First-principles data

With rev-vdW-DF2, we obtain for MoOBr₄* on Si-terminated Mo₃Si(110) a longest Mo-Br bond length within the adsorbate of 2.76 Å and a Mo-O bond length within the adsorbate of 2.12 Å.